Crystal & Case & Functional & Remark & Result \\
\hline
a-TiO₂ (4.1 OH/nm²) & reaction OH* + aniline → NHPh* + H2O, supercell area of 1.46 nm² & r2SCAN+rVV10 & this method missed its lab check on barriers; one patch of a glass that a learned potential made & transition-state energy relative to the adsorbed state 1.10 eV; energy of the transition state with respect to the separated reactants -0.20 eV \\
clean Si(001)-2×1, with one As atom in the nearest like top site that isn't bonded to the site & reaction SiH4(g) → SiH3* + H* (dissociative adsorption) at the two atoms of one dimer (bare Si and bare Si), 2.36 nm² cell & HSE06-D3(BJ)//r2SCAN+rVV10 & r2SCAN+rVV10 missed its lab check on barriers & forward reaction barrier from the adsorbed state 0.35 eV; ETS − E(separated reactants) -0.22 eV; activation energy for the back reaction 2.18 eV; maximum uphill energy along the reaction pathway, from any state to any later one 0.35 eV \\
a-Hf₂Si₂O₅N₂ & reaction Si-N + NH3 → Si-NH2 + H-N of one molecule with one Si-N bond, one representative bond, length 1.69 Å, reacting Si center with 2 O and 2 N neighbors, departing N with 3 Si at 120° and 151° relative to the bond & rev-vdW-DF2 on r2SCAN+rVV10 geometries & barely checked against measurements; a learned potential made the glass; other bonds change too; probably about 0.2 eV too low, to judge by coupled cluster on molecules; the search is unsure in glasses with a metal; includes the molecule's move from another atom, where it may react more easily; the attacked bond doesn't fully break & energy barrier relative to the most stable pre-reaction complex at the bond 3.56 eV \\
α-cristobalite SiO2(101) with 4.9 single silanols per nm² & etch step (*O)3SiBr + HCl(g) → (*O)2SiBrCl + *OH (HCl breaking the Si-O back bond), 1.63 nm² cell & HSE06-D3(BJ)//r2SCAN+rVV10 with a ωB97M-V cluster correction & r2SCAN+rVV10 missed its lab check on barriers & ΔE‡ relative to the adsorbed reactants 1.76 eV; energy of the transition state with respect to the infinitely separated reactants 1.42 eV; energy barrier for the reverse reaction 0.45 eV \\
otherwise clean Si(001)-2×1, calculated in a cell of four dimers & reaction Cl* + H* → HCl(g) (recombinative desorption) at the two atoms of one dimer (Si-Cl and Si-H), surface supercell of 1.18 nm² & RPBE//r2SCAN+rVV10 & r2SCAN+rVV10 missed its lab check on barriers; no saddle was found & forward activation energy 2.32 eV \\
hydroxylated m-ZrO₂(1̄11) slab carrying 4.5 bridging OH per nm² & reaction Hf(OtBu)4 → Hf(OtBu)3* + OtBu* (Hf(OtBu)4 = tetrakis(tert-butoxo)hafnium), supercell area of 1.33 nm² & r2SCAN+rVV10 & this method missed its lab check on barriers; a lower path may exist; crowded by its periodic images; includes a rearrangement of the surface; the saddle may be that of another motion & transition-state energy relative to the adsorbed state 1.04 eV \\
chlorinated m-HfO₂(1̄11), terminal Cl 2.3 nm⁻², bridging Cl 6.9 nm⁻² & etch step *HfCl3 + HCl(g) → *HfCl3-Cl + H (on 1 O) (HCl splitting its H-Cl bond), cell area 1.31 nm² & r2SCAN+rVV10 & not checked against measurements; includes the strain of a crowded layer & intrinsic barrier from the adsorbed state 1.46 eV; ETS − E_separated reactants 1.18 eV; energy barrier for the back reaction 0.26 eV; effective activation energy Ea,eff (largest uphill climb from any state to a later one) 1.46 eV \\
(0001)-oriented α-Al₂O₃ with a hydroxylated surface, 15.3 bridge-bonded OH per nm² & reaction O-H* + GaMe3 → O-GaMe2* + CH4 (first ligand exchange), surface supercell of 1.37 nm² & ωB97M-V//r2SCAN+rVV10 & r2SCAN+rVV10 missed its lab check on barriers & forward reaction barrier from the adsorbed state 1.29 eV; ETS − E(separated reactants) 0.10 eV; backward barrier from the adsorbed products 1.40 eV; energetic span of the reaction path, desorption included (largest rise from any state to a later one) 1.29 eV \\
otherwise clean AlN(101̄0) surface & reaction C2H5* + H* → C2H6(g) (recombinative desorption) at two bonded surface atoms (Al-C2H5 and N-H), surface supercell of 1.23 nm² & rev-vdW-DF2//r2SCAN+rVV10 & r2SCAN+rVV10 missed its lab check on barriers & forward activation energy 1.79 eV; backward barrier from the adsorbed products 0.75 eV \\
amorphous Si3N4 with 4.3 NH2 and 4.3 NH per nm² & reaction N-H* + AlMe2(OiPr) → N-AlMe2* + iPrOH (AlMe2(OiPr) = isopropoxodimethylaluminium), 1.16 nm² cell & optB88-vdW//r2SCAN+rVV10 & r2SCAN+rVV10 missed its lab check on barriers; a lower path may exist; its edge-sharing tetrahedra may be unusually reactive; one patch of a glass that a learned potential made; the slab has a lower form & transition-state energy relative to the adsorbed state 0.68 eV; energy of the transition state with respect to the separated reactants -1.32 eV \\
TiN(111), with a full layer of O in the places of the next N, and H on one O in three & reaction O-H* + butanal → O-(butanal·H)*, 0.93 nm² cell & r2SCAN+rVV10 & this method missed its lab check on barriers & transition-state energy relative to the adsorbed state 0.40 eV; energy of the transition state with respect to the separated reactants -0.39 eV \\
chlorine-covered germanium (111) surface & reaction H(g) + Cl* → HCl(g) (abstraction by a radical) at a surface Ge atom, surface supercell of 1.25 nm² & HSE06-D3(BJ)//r2SCAN+rVV10 & r2SCAN+rVV10 missed its lab check on barriers & forward reaction barrier from the adsorbed state 0.13 eV; ETS − E(separated reactants) 0.11 eV; backward barrier from the adsorbed products 1.16 eV; energetic span of the reaction path, desorption included (largest rise from any state to a later one) 0.18 eV \\